Computed values

orthorhombic GeHfO8Si2 in #35, under 4.5 GPa by DD-r2SCANH → calculated VBM–CBM gap 6.06 eV
trigonal P2TiW in #164 by PBEsol+DMFT → calculated VBM–CBM gap 0.00 eV
Zr4RuPd in P4/mmm by WC → calculated VBM–CBM gap 0.00 eV
tetragonal ordered La5Mg0.5Cd0.5 in #139 by DFT-r2SCAN → calculated VBM–CBM gap 0.00 eV
Y2O3 in Pbcn, at 5 GPa by MS1 → calculated VBM–CBM gap 4.93 eV; vs observed: Y2O3 (cubic, Ia-3) at ambient pressure: band gap 5.6 eV
rhombohedral CuPtSrZn in #160 by DFT-HSE06 → calculated VBM–CBM gap 0.00 eV
orthorhombic ordered Sn0.25Si0.75 in #44, +0.8% [001] uniaxial strain by M08-HX → calculated VBM–CBM gap 2.56 eV
Sr2Nb2O7 in C2/m by DFT-HSE06 → calculated VBM–CBM gap 5.57 eV; vs observed: Sr2Nb2O7 (layered perovskite, Cmc21): band gap 3.9 eV
monoclinic GePb5Sn2 in #6 by MVS → calculated VBM–CBM gap 0.00 eV
IrAg7 in Fm-3m by DFT-HSE06 → calculated VBM–CBM gap 0.00 eV
La2PSb in R-3m by DFT-HSE06 → calculated VBM–CBM gap 0.00 eV
cubic AuBa2P in #225, (111) biaxial strain, ε = -1.5% by TASK → calculated VBM–CBM gap 1.40 eV
tetragonal CoCu8 in #139 by HISS → calculated VBM–CBM gap 0.00 eV
hexagonal IrY in #194 by HSE03 (remark: doubtful: it relaxed to a cell whose proportions differ from the given one's by over 8%) → calculated VBM–CBM gap 0.00 eV
orthorhombic CuRu in #38 by DFT-HSE06 → calculated VBM–CBM gap 0.00 eV
rhombohedral Be2Cd3S4Te in #160 by DFT-r2SCAN → calculated VBM–CBM gap 1.45 eV